ωB97X-D3(BJ) gives the transition state for the gas-phase protolysis reaction TiBr$_4$ + PH$_3$ → Ti(PH$_2$)Br$_3$ + HBr (on the S = 0 spin surface) a r(Ti–Br) for the bond being broken of 2.73 Å, a Mayer bond index of the breaking Ti···Br bond of 0.52, a r(H–P) for the bond being broken of 1.83 Å, a Mayer bond index of the breaking H···P bond of 0.32, a forming Ti–P bond length of 2.48 Å and a Mayer bond order (MBO) of the Ti–P bond being formed of 0.92.

ωB97X-D3(BJ) predicts that the protolytic elimination of HBr from Ti(OH)$_2$Br$_2$ + H$_2$O to form Ti(OH)$_3$Br in the gas phase has an internuclear separation of the reacting Ti–Br bond in the first reactant of 2.34 Å, a MBO of the reacting Ti–Br bond in reactant 1 of 1.07, a Hirshfeld charge q_Ti in reactant 1 of 0.52 e, a length of the reacting H–O bond in the second reactant of 0.96 Å and a Mayer bond order in reactant 2 of the H–O bond involved in the reaction of 1.00.

ωB97X-D3(BJ) predicts that the TiBr$_4$ + Ga(CH$_3$)$_3$ → Ti(CH$_3$)Br$_3$ + Ga(CH$_3$)$_2$Br TS (ligand exchange, gas phase) (singlet pathway, elementary step 2 of 2) has a d(Ti–Br) for the bond broken by the reaction of 2.73 Å, a titanium-bromine bond order from Mayer analysis for the bond that the reaction breaks of 0.49, a d(Ga–C) for the bond broken by the reaction of 2.65 Å, a gallium-carbon bond order from Mayer analysis for the bond that the reaction breaks of 0.14, a Ti–C distance (bond formed in the reaction) of 2.11 Å and a Ti-C MBO (bond formed on reaction) of 1.06.